First-principles data

r2SCAN ΔSCF run on amorphous In-Zn oxide (In:Zn = 1:1), O atom (neighbours In at 2.07 Å (which has 5 O), In at 2.21 Å (6 O), In at 2.26 Å (6 O), In at 2.51 Å (5 O); 2.67 Å from the defect) at an O vacancy (charge 0; the missing O was bonded to 4 In; nearest metals In at 1.4 Å, In at 2.0 Å, In at 2.4 Å, In at 2.5 Å and Zn at 3.3 Å) (remark: not checked against measurements; a learned potential made the glass) finished: O 1s binding energy relative to the average for oxygen in the defect-free film = -0.24 eV